[r2SCAN] BiSbSiO₆ (P312): volumetric mass density = 6.90 g/cc, energy relative to competing phases = 78 meV/atom, E_coh per atom = 4.89 eV per atom
[rev-vdW-DF2] DyO₄N (Aem2): volumetric mass density = 5.36 g/cc, energy relative to competing phases = 9 meV/atom
[r2SCAN] Zr2NbSi2 (C2/m): volumetric mass density = 6.01 g/cc, energy relative to competing phases = 145 meV/atom, E_coh per atom = 6.19 eV per atom, density of states at the Fermi energy = 0.37 per eV per atom
[r2SCAN] rock-salt neodymium nitride: volumetric mass density = 7.67 g/cc; vs expt.: density 7.73 g/cm³
[r2SCAN] NiUSi₂ (Cmcm): volumetric mass density = 8.93 g/cc, energy relative to competing phases = -60 meV/atom, E_coh per atom = 5.52 eV per atom, density of states at the Fermi energy = 0.56 per eV per atom
[r2SCAN] BaY2Pd3 (P4/mmm): volumetric mass density = 7.38 g/cc, energy relative to competing phases = 41 meV/atom, E_coh per atom = 4.53 eV per atom, density of states at the Fermi energy = 0.61 per eV per atom
[r2SCAN] MoGa₁₅N₁₆ (Cm): volumetric mass density = 6.13 g/cc, energy relative to competing phases = 108 meV/atom, E_coh per atom = 4.44 eV per atom
[r2SCAN+rVV10] Er2RhSi3 (C2221): volumetric mass density = 7.74 g/cc, energy relative to competing phases = 53 meV/atom, density of states at the Fermi energy = 0.45 per eV per atom
[r2SCAN] V₂Ti₂Rh₂N₃ (P3̄m1): volumetric mass density = 7.57 g/cc, energy relative to competing phases = 94 meV/atom, E_coh per atom = 6.10 eV per atom, density of states at the Fermi energy = 0.59 per eV per atom
[r2SCAN+rVV10] Ba₂Si₂P (Fmmm): volumetric mass density = 3.99 g/cc, energy relative to competing phases = 91 meV/atom, E_coh per atom = 4.26 eV per atom, density of states at the Fermi energy = 0.25 per eV per atom
[r2SCAN] Pt₂LaSi (I4₁/amd): volumetric mass density = 11.58 g/cc, energy relative to competing phases = -31 meV/atom, E_coh per atom = 6.21 eV per atom, density of states at the Fermi energy = 0.53 per eV per atom
[r2SCAN+rVV10] Ga₄BaK₂Si₈Te₂₄ (P222): volumetric mass density = 4.54 g/cc, energy relative to competing phases = 29 meV/atom, E_coh per atom = 3.31 eV per atom